Computed values

1. YZrAs(100) surface (P4/nmm, tetragonal), d_slab = 6.1 Å: DFT-PBEsol γ_surf 1.57 J m-2
2. MgCd₂Zn₂S₅(010) surface (Cm, monoclinic), d_slab = 3.9 Å: hybrid DFT (HSE06) γ_surf 0.37 J m-2
3. VNiGe(010) surface (P2₁/m, monoclinic), d_slab = 6.1 Å: DFT (r2SCAN) γ_surf 2.13 J m-2
4. HfNbCN(112̄0) surface (P3m1, trigonal), d_slab = 7.8 Å: DFT (r2SCAN) γ_surf 3.06 J m-2
5. BaCaS2 (P63/mmc), (11-20) surface, 6.2 Å film: DFT-PBEsol γ_surf 0.74 J m-2
6. YAuSi(001) surface (Pnma, orthorhombic), d_slab = 11.6 Å: DFT-PBEsol γ_surf 1.73 J m-2
7. layered perovskite Sr₂RuO₄(001) surface (I4/mmm, tetragonal), d_slab = 6.3 Å: vdW-DF-cx (remark: doubtful: it includes the strain energy of another functional's geometry) γ_surf 0.94 J m-2
8. Rb₂TcBr₂I₄(001) surface (C2/m, monoclinic), d_slab = 12.6 Å: HISS (remark: doubtful: it includes the strain energy of another functional's geometry) γ_surf 0.05 J m-2
9. Mg₃PdCu(100) surface (Cmcm, orthorhombic), d_slab = 6.7 Å: rev-vdW-DF2 (remark: doubtful: it includes the strain energy of another functional's geometry) γ_surf 1.05 J m-2
10. Na₃BiO₄(110) surface (P2/c, monoclinic), d_slab = 8.5 Å: SevenNet-0 (machine-learned potential) (remark: doubtful: the cell's symmetry or starting geometry may have kept it from a lower structure) γ_surf 0.90 J m-2
11. MgZnO₂(100) surface (P4̄m2, tetragonal), d_slab = 4.9 Å: r²SCAN+D3(BJ)-ATM γ_surf 1.50 J m-2
12. Sr4Sb2N (I4/mmm), (100) surface, 10.0 Å film: DFT-PBEsol γ_surf 0.67 J m-2
13. Hf₂PbC(112̄0) surface (P6₃/mmc, hexagonal), d_slab = 8.3 Å: r²SCAN+rVV10+SOC (remark: doubtful: it includes the strain energy of another functional's geometry) γ_surf 2.19 J m-2
14. TaPd₂(001) surface (I4/mmm, tetragonal), d_slab = 12.5 Å: DFT-PBEsol γ_surf 2.32 J m-2
15. Ga2AlAsSe3 (Cm), (010) surface, 7.7 Å film: WC (remark: doubtful: it includes the strain energy of another functional's geometry) γ_surf 0.40 J m-2
16. Al₂PSb(112̄0) surface (R3m, rhombohedral), d_slab = 6.2 Å: r²SCAN+D3(BJ)-ATM+SOC (remark: doubtful: it includes the strain energy of another functional's geometry) γ_surf 0.83 J m-2
17. Rh2ZnGe (P4/mmm), (110) surface, 8.5 Å film: BEEF-vdW (remark: doubtful: it includes the strain energy of another functional's geometry) γ_surf 1.07 J m-2
18. CaAu₂Al(100) surface (Pnma, orthorhombic), d_slab = 11.2 Å: hybrid DFT (HSE06) (remark: doubtful: it includes the strain energy of another functional's geometry) γ_surf 1.16 J m-2
19. Y₄CTe₂(001) surface (C2/m, monoclinic), d_slab = 14.6 Å: hybrid DFT (HSE06) (remark: doubtful: it includes the strain energy of another functional's geometry) γ_surf 0.51 J m-2
20. MnRhP(001) surface (Pnma, orthorhombic), d_slab = 7.0 Å: PET-OMat-S (machine-learned potential) γ_surf 1.48 J m-2
21. CsHgBrI2 (P21/m), (100) surface, 7.8 Å film: DFT-PBEsol γ_surf 0.06 J m-2
22. SrGaSb(010) surface (Pnma, orthorhombic), d_slab = 9.7 Å: DFT-PBEsol γ_surf 0.70 J m-2
23. In₂GaP₂Sb(010) surface (Imm2, orthorhombic), d_slab = 12.5 Å: r²SCAN+D3(BJ) γ_surf 0.86 J m-2
24. LaSnSe (I4/mmm), (100) surface, 8.4 Å film: PET-OMAD-S (machine-learned potential) γ_surf 0.73 J m-2
25. Sn₂Si₃C₂Ge₃(100) surface (I4̄m2, tetragonal), d_slab = 5.6 Å: DFT (r2SCAN) (remark: doubtful: it includes the strain energy of another functional's geometry) γ_surf 1.16 J m-2
26. GaAlAsSb (R3m), (11-20) surface, 8.4 Å film: DFT (r2SCAN) γ_surf 0.60 J m-2
27. Pd₈AgZn₂(001) surface (Immm, orthorhombic), d_slab = 11.9 Å: hybrid DFT (HSE06) (remark: doubtful: it includes the strain energy of another functional's geometry) γ_surf 1.45 J m-2
28. RhPt2Al3 (P4/mmm), (110) surface, 6.2 Å film: DFT (r2SCAN) γ_surf 1.61 J m-2
29. SrSeO3 (Pnma), (100) surface, 12.5 Å film: vdW-DF-cx (remark: doubtful: it includes the strain energy of another functional's geometry) γ_surf 0.50 J m-2
30. Ag₆Al(101) surface (I4/mmm, tetragonal), d_slab = 8.7 Å: r²SCAN+SOC (remark: doubtful: it includes the strain energy of another functional's geometry) γ_surf 1.08 J m-2
31. Ga₂Al₂NP₃(112̄0) surface (R3m, rhombohedral), d_slab = 3.7 Å: hybrid DFT (HSE06) γ_surf 0.42 J m-2
32. V₅Ge(100) surface (Cmmm, orthorhombic), d_slab = 8.2 Å: PET-OMAD-S (machine-learned potential) γ_surf 2.35 J m-2